DFT results

With r2SCAN+rVV10, we obtain for the (100) surface of Sn3S4 (space group C2/m) (remark: perhaps lowered by a distortion) a specific surface energy of 0.26 J/m².
With GW (G₀W₀@r2SCAN), we obtain for Ba7SnNb16O48 (space group Fmm2) (start: r²SCAN) a calculated band gap E_g of 3.27 eV.
Calculations on B4 zinc oxide with the study of doping limits (r2SCAN, against HSE06's band edges) yield a p-type dopability limit above the valence band edge of 0.03 eV.
Calculations on PbZnIn2O6 (space group R3) with r2SCAN meta-GGA yield a bulk modulus K of 160 GPa.